Computed values

Be5TiN4 in R3m by DFT (r2SCAN) → energy of formation -1.22 eV/atom
yttrium dioxymonocyanamide (Y₂O₂(CN₂)) in P-3m1, No. 164 by r2SCAN+rVV10 → shear modulus 22 GPa, Young's modulus 63 GPa
SrBiSbO₆ in P312, No. 149 by r2SCAN+rVV10 → shear modulus 44 GPa, Young's modulus 115 GPa
nickel(II) iodate (Ni(IO₃)₂) in Pa-3, No. 205 by r2SCAN+U → bulk modulus 43 GPa
(110)-oriented Ce₂ThO₆ surface in Immm, No. 71 by DFT (r2SCAN) → ionization energy 6.39 eV
ordered PdIn₀.₅Al₀.₅ in P4/mmm, No. 123 by DFT (r2SCAN) → shear modulus 44 GPa, Young's modulus 121 GPa
PbTiSnO₆ in P4₂nm, No. 102 by r2SCAN+rVV10 → bulk modulus 199 GPa
Sr₄Bi₆Se₁₃ in P2₁/m, No. 11 by r2SCAN+rVV10 → density 6.55 g/cm³, energy above competing phases -6 meV/atom, cohesive energy 3.65 eV/atom
Cd₂Al₂O₅ in Cc, No. 9 by an optimally tuned hybrid with spin-orbit coupling → calculated band gap 3.68 eV
ordered BeTe₀.₇₅Se₀.₂₅ in I-42m, No. 121, start: r²SCAN by GW (G0W0@r2SCAN) → calculated band gap 3.37 eV
La₂CoGaO₆ in R-3, No. 148 by r2SCAN+U → shear modulus 74 GPa, Young's modulus 197 GPa
ZrAuGa in F-43m, No. 216 by DFT (r2SCAN) → energy of formation -0.65 eV/atom
Zn₃₀PtTe₂₄S₅ in C2, No. 5 by HSEsol → volume 26.1 Å³/atom
(110)-oriented La₂SnO surface in I-42d, No. 122 by DFT (r2SCAN) → work function 2.96 eV
Cs₃Sc₈Zr₄O₈N₈ in P321, No. 150 by DFT (r2SCAN) → net moment 0.00 μB/atom
Y₁₇Fe₆SbO₃₆ in P1, No. 1 by r2SCANh (remark: the magnetic order is undecided) → largest atomic moment 3.72 μB, magnetisation 0.44 T, lead of parallel spins over the best other order 1 meV per magnetic atom
Cs2NiPd29S4 in P1, (001) surface by DFT (r2SCAN) → adsorption energy of H by r2SCAN -0.16 eV
LiPtAsS₂ in P2₁, No. 4 by hybrid DFT (HSE06) → calculated band gap 2.44 eV
Li₇Be₄Mo₉Si₁₄N₃₆ in Cm, No. 8 by r2SCAN+rVV10 → elongation of the equilibrium shape 1.01, flatness of the equilibrium shape 4.12, share of the equilibrium shape on its main form of face 69 %, mean surface energy of the equilibrium shape 1.41 J/m², formation energy of a 5 nm particle -1.017 eV per atom, sphericity of the equilibrium shape 0.66
manganese molybdate (MnMoO₄) in Cmcm, No. 63 by DFT (r2SCAN) → energy of formation -2.13 eV/atom; vs expt.: MnMoO4 (monoclinic, C2/m): formation enthalpy = -1191.6 kJ/mol, or -2.0584 eV/atom (298 K)
AgIr(SO₄)₂ in C2/m, No. 12 by hybrid DFT (HSE06) → volume 13.1 Å³/atom
As2O5 in C2/c by DFT (r2SCAN) → net moment 0.00 μB/atom
orthorhombic rubidium perchlorate by G0W0@r2SCAN → calculated band gap by G0W0 10.14 eV
(021)-oriented LaGa₆ surface in Cmcm, No. 63 by DFT (r2SCAN) → surface energy 0.77 J/m2